First-principles data

Task: estimate the r2SCAN meta-GGA result for Mo$_{2}$TaN$_{3}$ [P$\bar{3}$m1].
Answer: DOS near E$_{F}$ (about ±0.2 eV) 0.550 states/eV per atom

Task: estimate the GGA-PBEsol result for C [Fd-3m] (+5.4% shear strain between [110] and [001]) (remark: without LO-TO splitting).
Answer: highest optical phonon frequency at Γ 1379 cm⁻¹
In the lab, unstrained C (diamond, Fd-3m) shows a highest zone-centre phonon of 1332 cm⁻¹ (single crystal, Raman).

Task: estimate the GGA-PBEsol result for antifluorite K$_{2}$Se (+3% (001) biaxial strain).
Answer: static dielectric constant κ 7

Task: estimate the DFT-LDA result for P2Te [P4/nmm].
Answer: DOS near E$_{F}$ (about ±0.2 eV) 0.373 states/eV per atom

Q: What does PBE+U give for GdPtAu3B [P6/mmm]?
A: The max. atomic spin moment m$_{s}$ is 6.990 μ_B.

Q: What does SCAN give for spinel Sn$_{3}$N$_{4}$ [Fd$\bar{3}$m] (remark: doubtful: it includes the strain energy of another functional's geometry)?
A: The energy per atom referenced to the I$\bar{4}$3d structure is -138.6 meV/atom.

Q: What does LAK give for W$_{2}$InCuO$_{8}$ [P2] (remark: doubtful)?
A: The hole conductivity effective mass (directional harmonic mean) is 2.859 m_e.

Task: estimate the GLLB-SC result for CdZnAl4O8 [F-43m] (at 20 GPa).
Answer: computed direct gap E$_{g}$,dir 6.229 eV